Compound, Space group, Case, Theory, Remark, Principal value of A(⁴⁷Ti) with the smallest magnitude [MHz], ⁴⁷Ti principal hyperfine coupling constant (intermediate in magnitude) [MHz], ⁴⁷Ti hyperfine matrix eigenvalue with the largest absolute value [MHz], Core contribution to A_iso(⁴⁷Ti) [MHz]
tetragonal STO, No. 140, "F_O-Al_Ti complex, charge +1, spin 1/2, on the O site with 4 Sr and 2 Ti at a mean 2.49 Å, about C1 symmetry, nucleus: Ti with 6 O at 1.85 to 2.18 Å, 2.18 Å from the atom with the most spin", HSE06 hybrid DFT, some of the distortion may be the host's own, 0.48, 1.17, 1.37, -0.44